DFT results

formula & symmetry & system & theory & remark & result \\
\hline
TiMoGe4 & P2/c & - & GGA-PBE & - & density of states within about 0.4 eV of the Fermi energy 0.471 states/eV per atom \\
hafnium titanium nitride (HfTi$_{5}$N$_{6}$) & #12 & ε_[100] = +1.6%, uniaxial & TPSS & - & density of states within about 0.4 eV of the Fermi energy 0.400 states/eV per atom \\
tungsten molybdenum vanadium sulfide (WMo$_{2}$VS$_{8}$) & #44 & (010) biaxial strain, ε = -1.2% & r2SCAN+D3(BJ) & - & density of states within about 0.4 eV of the Fermi energy 0.238 states/eV per atom; strain energy 4.676 meV/atom; average of the two in-plane principal stresses (tension taken as positive) -3.535 GPa \\
GaB$_{5}$N$_{4}$P$_{2}$ & #156 & - & PBE+D3(BJ) & - & density of states within about 0.4 eV of the Fermi energy 0.193 states/eV per atom \\
copper indium aluminum oxide (CuIn$_{2}$Al$_{3}$O$_{8}$) & #8 & - & GGA-PBE & doubtful & density of states within about 0.4 eV of the Fermi energy 0.112 states/eV per atom; spin polarisation in the vicinity of the Fermi level -22.43 % \\
niobium tungsten selenide (NbW$_{3}$Se$_{8}$) & #44 & ε_[001] = -3%, uniaxial & PBE+D3(BJ) & doubtful & density of states within about 0.4 eV of the Fermi energy 0.279 states/eV per atom \\
tungsten hafnium silicide (W$_{4}$HfSi$_{7}$) & #38 & at a pressure of 4 GPa & LAK & - & density of states within about 0.4 eV of the Fermi energy 0.127 states/eV per atom \\
Mo3ReS5Se3 & P3m1 & uniaxial strain ε = +1.2% along [11-20] & GFN1-xTB (tight binding) & doubtful: it relaxed to a cell whose proportions differ from the given one's by over 8% & density of states within about 0.4 eV of the Fermi energy 0.294 states/eV per atom; strain energy 0.774 meV/atom; stress along the uniaxial loading direction (positive for tension) 1.175 GPa \\
magnesium nickel sulfide (MgNi$_{4}$S$_{6}$) & #148 & - & GGA-PBEsol & - & density of states within about 0.4 eV of the Fermi energy 0.585 states/eV per atom \\
Ba2YCu3O8 & P4/mmm & +1% biaxial strain in the (001) plane & GGA-PBEsol & - & density of states within about 0.4 eV of the Fermi energy 0.531 states/eV per atom; strain energy 2.271 meV/atom; average of the two in-plane principal stresses (tension taken as positive) 3.283 GPa \\
titanium vanadium niobium oxide (TiV$_{2}$NbO$_{8}$) & #6 & ε_[001] = -1.5%, uniaxial & LDA & - & density of states within about 0.4 eV of the Fermi energy 0.357 states/eV per atom; spin polarisation in the vicinity of the Fermi level 40.68 %; maximum local spin moment 1.191 Bohr magnetons \\
NbW$_{3}$S$_{7}$Se & #6 & ε_[100] = -2%, uniaxial & GFN1-xTB (tight binding) & - & density of states within about 0.4 eV of the Fermi energy 0.326 states/eV per atom; strain energy 3.580 meV/atom; stress along the uniaxial loading direction (positive for tension) -3.485 GPa \\
tungsten molybdenum nitride (WMoN$_{2}$) & #187 & P$\bar{6}$m2 atomic arrangement with 6% mixed pairs & GGA-PBE & - & density of states within about 0.4 eV of the Fermi energy 0.459 states/eV per atom \\
InAu3O2 & Pmma & +2.25% uniaxial strain along [001], other dimensions held & SCAN & - & density of states within about 0.4 eV of the Fermi energy 0.166 states/eV per atom \\
ZrTiN2 & C2/m & -1.5% uniaxial strain along [001] & GGA-PBEsol & - & density of states within about 0.4 eV of the Fermi energy 0.377 states/eV per atom; strain energy 2.959 meV/atom; stress along the uniaxial loading direction (positive for tension) -5.916 GPa \\
NiIrCo intermetallic & #156 & - & GGA-PBE & doubtful & density of states within about 0.4 eV of the Fermi energy 1.375 states/eV per atom; maximum local spin moment 1.643 Bohr magnetons \\
tantalum molybdenum chromium nitride (Ta$_{3}$Mo$_{2}$CrN$_{6}$) & #156 & - & GGA-PBEsol & - & density of states within about 0.4 eV of the Fermi energy 0.435 states/eV per atom \\
Fe$_{2}$CoNi intermetallic & #99 & - & GGA-PBEsol & - & density of states within about 0.4 eV of the Fermi energy 1.090 states/eV per atom; spin polarisation in the vicinity of the Fermi level -26.92 %; maximum local spin moment 2.573 Bohr magnetons \\
AuCu$_{5}$Sn$_{4}$Bi$_{2}$ intermetallic & #8 & (001) biaxial strain, ε = -1.5% & r²SCAN & - & density of states within about 0.4 eV of the Fermi energy 0.361 states/eV per atom; average of the two in-plane principal stresses (tension taken as positive) -2.390 GPa \\
CaMg$_{4}$Y intermetallic & #187 & (0001) biaxial strain, ε$_{∥}$ = +1.6%, ε$_{⊥}$ = 0 & GGA-PBE & - & density of states within about 0.4 eV of the Fermi energy 0.841 states/eV per atom \\
tantalum niobium carbide (TaNbC$_{2}$) & #156 & - & r²SCAN & - & density of states within about 0.4 eV of the Fermi energy 0.325 states/eV per atom \\
zirconium tantalum niobium nitride (ZrTaNb$_{4}$N$_{6}$) & #12 & (100) biaxial strain, ε = -1% & r²SCAN & - & density of states within about 0.4 eV of the Fermi energy 0.301 states/eV per atom; strain energy 3.452 meV/atom; average of the two in-plane principal stresses (tension taken as positive) -4.799 GPa \\
scandium tantalum carbide (ScTaC$_{2}$) & #123 & - & r²SCAN & - & density of states within about 0.4 eV of the Fermi energy 0.165 states/eV per atom \\
Hf2SSeTe2 & #8 & (100) biaxial strain, ε = -2% & LDA & - & density of states within about 0.4 eV of the Fermi energy 0.242 states/eV per atom \\
calcium cerium copper oxide (CaCeCuO$_{4}$) & #39 & (001) biaxial strain, ε = +0.5% & LDA & - & density of states within about 0.4 eV of the Fermi energy 0.354 states/eV per atom; strain energy 0.339 meV/atom; average of the two in-plane principal stresses (tension taken as positive) 1.129 GPa \\
W2MoO9 & P4/mmm & - & GGA-PBE & - & density of states within about 0.4 eV of the Fermi energy 0.108 states/eV per atom \\
TiTa2NbCo8 & R3m & +1.6% uniaxial strain along [0001], other dimensions held & r2SCAN+rVV10 & - & density of states within about 0.4 eV of the Fermi energy 1.086 states/eV per atom; spin polarisation in the vicinity of the Fermi level 2.08 %; maximum local spin moment 1.460 Bohr magnetons \\
hafnium tungsten tantalum silicide (HfW$_{2}$TaSi$_{4}$) & #6 & - & rVV10 & - & density of states within about 0.4 eV of the Fermi energy 0.492 states/eV per atom \\
Nb$_{3}$AsP$_{2}$ & #8 & (001) biaxial strain, ε$_{∥}$ = +2.25%, ε$_{⊥}$ = 0 & GGA-PBE & - & density of states within about 0.4 eV of the Fermi energy 0.315 states/eV per atom; strain energy 19.53 meV/atom; average of the two in-plane principal stresses (tension taken as positive) 8.262 GPa \\
YInSnMoS$_{8}$ & #119 & at a pressure of 4.5 GPa & vdW-DF2 & doubtful & density of states within about 0.4 eV of the Fermi energy 0.247 states/eV per atom \\
cadmium(II) oxide & #225 & - & r2SCAN+rVV10 & doubtful & density of states within about 0.4 eV of the Fermi energy 0.025 states/eV per atom \\
Cu$_{2}$SSe & #166 & - & GGA-PBEsol & - & density of states within about 0.4 eV of the Fermi energy 0.501 states/eV per atom \\